{"compound": "Ga2SeS", "space_group": "R3m", "method": "HSE06+D3", "calculated band gap [eV]": 1.9}
{"compound": "AgSbTeO6", "space_group": "P-31c", "system": "face: (0 0 1)", "method": "DFT (r2SCAN)", "mean surface energy of the equilibrium morphology [J m-2]": 0.65, "relative area of the most exposed facet family in the Wulff construction [%]": 46, "flatness of the equilibrium crystal shape": 2.77, "elongation of the Wulff shape": 1, "ECS sphericity": 0.79, "energy of formation of a 5 nm nanocrystal [eV atom⁻¹]": -0.992}
{"compound": "Zn2OCN2", "space_group": "P-4m2", "method": "the study of doping limits (r2SCAN, against HSE06's band edges)", "E_F − E_V at the p-type doping limit [eV]": 0.66, "E_CBM − E_pin for n-type doping [eV]": 0.77}
{"compound": "SrSO4", "space_group": "I41/a", "method": "DFT (r2SCAN)", "B_0 [GPa]": 82, "observed": "SrSO4 (celestite, Pnma): bulk modulus = 82.5 GPa (isotropic polycrystal average)"}
{"compound": "ThCaTe2", "space_group": "P4/mmm", "method": "r2SCAN+rVV10", "cell volume per atom [Å³/atom]": 31}
{"compound": "KSbO3-type Ir3Bi3O11", "method": "DFT (r2SCAN)", "remark": "the magnetic order is undecided", "largest atomic magnetic moment [μ_B]": 0.28, "saturation magnetisation μ_0M_s [T]": 0.00, "spin polarization ratio at the Fermi energy (absolute value) [%]": 0.00, "lowest energy among non-FM spin configurations, referenced to FM [meV per magnetic atom]": -10}
{"compound": "IrAlO4", "space_group": "Cmmm", "method": "hybrid DFT (HSE06)", "largest atomic magnetic moment [μ_B]": 0.83, "saturation magnetisation μ_0M_s [T]": 0.00, "lowest energy among non-FM spin configurations, referenced to FM [meV per magnetic atom]": -66}
{"compound": "ZnAu3", "space_group": "I4/mmm", "method": "DFT (r2SCAN)", "ρ [g cm⁻³]": 16.38, "E_hull (compound itself excluded from the hull) [meV/atom]": 15, "atomization energy per atom [eV atom⁻¹]": 3.07, "DOS at the Fermi level [per eV per atom]": 0.22}